First-principles data

formula & space group & theory & density [g/cm³] & energy above competing phases [meV/atom] & cohesive energy [eV/atom] \\
\hline
HgCo(SeCN)4 & I-4 & r2SCAN meta-GGA & 3.64 & 357 & 4.39 \\